## Ga3TeSe2 [Cm], biaxially strained by -0.5% in the (001) plane
rVV10 results
volume: 27.5 Å³/atom